## Au2Zr, thin film exposing the (100) face, ~7 Å thick, outermost Au replaced by Pd
r²SCAN results
average DOS within approximately ±0.2 eV of the Fermi level: 1.089 states/eV per atom

## hexagonal SnPt2U (space group #194), substitutional In impurity at the Sn site, substitution level 1/8
GGA-PBEsol results
average DOS within approximately ±0.4 eV of the Fermi level: 1.650 states/eV per atom
DOS spin polarization near EF: 40.49 %
total magnetic moment per cell: 10.84 Bohr magnetons
largest atomic spin magnetic moment: 1.165 Bohr magnetons

## monoclinic GdO2 (space group #12), (010) face, 5.8 Å thick film
r²SCAN results
electron affinity χ: 1.28 eV

## tetragonal Ni4PtCo4 (space group #139), (110) face, 21.2 Å thick film
r²SCAN results
largest atomic spin magnetic moment: 2.159 Bohr magnetons

## monoclinic AuPd5 (space group #12), (100) face, 4.5 Å thick film
r²SCAN results
surface energy γ: 1.44 J/m^2

## orthorhombic SnSr3Ge2F18 (space group #71)
HSE results
cell volume per atom: 19.6 Å^3/atom

## tetragonal Ga4PAs2Sb (space group #82)
PBE0 results
calculated electronic band gap: 1.75 eV

## tetragonal NbCs2Cl4I2 (space group #139), (100) face, 15.4 Å thick film
r2SCAN+SOC results
E_vac − EF: 4.34 eV

## trigonal Ga3Rh2Ru (space group #164), (10-10) face, 3.7 Å thick film
HSE results
E_vac − EF: 4.73 eV

## Pd8AuIn2 (space group C2/m), (001) surface, 12.1 Å film
vdW-DF-cx results
E_vac − EF: 4.39 eV

## monoclinic KH3O2 (space group #14), substitutional Cs impurity at the K site, substitution level 1/8
GGA-PBEsol results
substitutional energy: 0.24 eV

## Au2Ag2GaSn7 (space group P1), middle pair
GGA-PBEsol results
cell length a: 9.179 Å
lattice parameter b: 9.300 Å
unit cell dimension c: 9.299 Å
shortest Ga–Ga distance: 4.557 Å